DFT results

## NbWTiC3 (space group P3m1)
N12 results
average DOS within approximately ±0.2 eV of the Fermi level: 0.365 states/eV per atom

## BiGaCdSe (space group R3m)
TASK results
average DOS within approximately ±0.2 eV of the Fermi level: 0.013 states/eV per atom

## TaHf2Se4Te2 (space group C2/m)
rev-vdW-DF2 results
remark: doubtful
average DOS within approximately ±0.2 eV of the Fermi level: 0.379 states/eV per atom

## NiCo3Mn4 (space group P4/mmm)
HISS results
average DOS within approximately ±0.2 eV of the Fermi level: 0.330 states/eV per atom
spin polarization ratio near the Fermi energy: -23.48 %
max. atomic spin moment ms: 4.278 μ_B

## Cd3N2 (space group P-3m1)
EV93 results
average DOS within approximately ±0.2 eV of the Fermi level: 0.094 states/eV per atom

## InAg3 (space group P-6m2), at the lattice parameters of Ag3Al
HSE06 results
average DOS within approximately ±0.2 eV of the Fermi level: 0.153 states/eV per atom
mean Fermi velocity ⟨vF⟩: 14.64 10⁵ m/s

## Mg3Zn (space group P-6m2)
SCAN results
average DOS within approximately ±0.2 eV of the Fermi level: 0.348 states/eV per atom
mean Fermi velocity ⟨vF⟩: 9.146 10⁵ m/s

## L12 Ni3Sn (space group Pm-3m), +1.6% uniaxial strain along [001]
SCAN+rVV10 results
average DOS within approximately ±0.2 eV of the Fermi level: 0.652 states/eV per atom
mean Fermi velocity ⟨vF⟩: 1.523 10⁵ m/s
E(ε) − E(0): 1.355 meV atom⁻¹
tension-positive uniaxial stress: 2.337 GPa

## B27 titanium monosilicide, +0.5% isotropic strain within the (001) plane
optB86b-vdW results
average DOS within approximately ±0.2 eV of the Fermi level: 0.309 states/eV per atom
E(ε) − E(0): 0.700 meV atom⁻¹
average in-plane stress (tensile positive): 1.575 GPa

## NiRuNb2 (space group P4/mmm)
r2SCAN results
average DOS within approximately ±0.2 eV of the Fermi level: 0.857 states/eV per atom
mean Fermi velocity ⟨vF⟩: 5.103 10⁵ m/s

## NiCo2Ge3 (space group C2/m)
PBEsol results
average DOS within approximately ±0.2 eV of the Fermi level: 0.597 states/eV per atom
Hill-averaged shear modulus GH: 42.35 GPa
VRH-averaged elastic modulus E: 115.9 GPa
Poisson's ratio (Voigt–Reuss–Hill average): 0.368
isotropic aggregate VP: 4.817 km s⁻¹
isotropic aggregate VS: 2.199 km s⁻¹

## CaScSe2 (space group P4/mmm)
LDA results
average DOS within approximately ±0.2 eV of the Fermi level: 0.393 states/eV per atom
mean Fermi velocity ⟨vF⟩: 5.911 10⁵ m/s

## PbSi3CGe3 (space group Amm2), +1.5% isotropic strain within the (010) plane
HSE06 results
average DOS within approximately ±0.2 eV of the Fermi level: 0.212 states/eV per atom
E(ε) − E(0): 2.970 meV atom⁻¹
average in-plane stress (tensile positive): 1.601 GPa

## SnHf3H (space group Pm-3m)
r²SCAN+SOC results
average DOS within approximately ±0.2 eV of the Fermi level: 0.784 states/eV per atom

## PbSn2Si (space group P3m1), pressure: 4.5 GPa
BEEF-vdW results
average DOS within approximately ±0.2 eV of the Fermi level: 0.212 states/eV per atom

## ScZrP2 (space group I41/amd)
HSE06 results
average DOS within approximately ±0.2 eV of the Fermi level: 0.305 states/eV per atom

## Ti3Mo3SnGe (space group R3)
optB88-vdW results
average DOS within approximately ±0.2 eV of the Fermi level: 1.079 states/eV per atom

## Zn3Pt (space group P6_3/mmc)
r²SCAN+SOC results
average DOS within approximately ±0.2 eV of the Fermi level: 0.285 states/eV per atom

## PtPd2Mn (space group P4/mmm)
HISS results
average DOS within approximately ±0.2 eV of the Fermi level: 0.413 states/eV per atom
spin polarization ratio near the Fermi energy: -53.90 %
max. atomic spin moment ms: 4.485 μ_B

## Cu2Au (space group Cmcm)
PBEsol results
average DOS within approximately ±0.2 eV of the Fermi level: 0.321 states/eV per atom
direction-averaged Drude plasma frequency: 7.909 eV
ρ0λ averaged over transport directions: 8.086 10⁻¹⁶ Ω m²

## Al2BaH2 (space group P-3m1), at the lattice parameters of BaGa2H2
HSEsol results
average DOS within approximately ±0.2 eV of the Fermi level: 0.050 states/eV per atom

## Al4MgSr (space group P6/mmm), uniaxial [11-20] strain of +2%, laterally clamped
PBEsol results
average DOS within approximately ±0.2 eV of the Fermi level: 0.522 states/eV per atom

## PdInO2 (space group R-3m)
HSE12 results
average DOS within approximately ±0.2 eV of the Fermi level: 0.086 states/eV per atom

## HgAg2SiO4 (space group I-42m)
BLYP results
average DOS within approximately ±0.2 eV of the Fermi level: 0.285 states/eV per atom

## InAgNiMg (space group F-43m)
PBEsol results
average DOS within approximately ±0.2 eV of the Fermi level: 0.385 states/eV per atom
mean Fermi velocity ⟨vF⟩: 8.807 10⁵ m/s
Hill-averaged shear modulus GH: 32.72 GPa
VRH-averaged elastic modulus E: 88.65 GPa
C11: 117.8 GPa
C12: 93.59 GPa

## In2Ir (space group C2/m), +4.5% equibiaxial strain in (001), other strain components zero
r2SCAN results
average DOS within approximately ±0.2 eV of the Fermi level: 0.480 states/eV per atom
E(ε) − E(0): 52.84 meV atom⁻¹
average in-plane stress (tensile positive): 7.989 GPa

## CrB-type nickel monoboride, -3% [010] uniaxial strain
HISS results
average DOS within approximately ±0.2 eV of the Fermi level: 0.171 states/eV per atom
mean Fermi velocity ⟨vF⟩: 7.173 10⁵ m/s
E(ε) − E(0): 9.383 meV atom⁻¹
tension-positive uniaxial stress: -13.03 GPa

## CdTa2Cl6 (space group C2/m)
PBEsol results
remark: doubtful
average DOS within approximately ±0.2 eV of the Fermi level: 0.327 states/eV per atom

## ZnK3F6 (space group P-1)
r²SCAN+D3(BJ) results
remark: doubtful: a missing or small moment may come from starting with too little spin, or none
average DOS within approximately ±0.2 eV of the Fermi level: 1.000 states/eV per atom

## GaTi3 (space group Pmmn)
r²SCAN+SOC results
average DOS within approximately ±0.2 eV of the Fermi level: 0.762 states/eV per atom

## Ag3CuNi (space group Cm), pressure: 8 GPa
r²SCAN+rVV10 results
average DOS within approximately ±0.2 eV of the Fermi level: 0.387 states/eV per atom

## SnTi2 (space group P6_3/mmc), +1.5% isotropic strain within the (0001) plane
PBEsol results
average DOS within approximately ±0.2 eV of the Fermi level: 0.636 states/eV per atom
E(ε) − E(0): 7.724 meV atom⁻¹
average in-plane stress (tensile positive): 4.427 GPa